Task: estimate the RPBE at r2SCAN's lattice result for the N-vacancy pair (N_O–V_Sc) in C-type scandium(III) oxide (q = +1, point group C1).
Answer: average N–O bond length over 2 bonds to the defect N 1.379 Å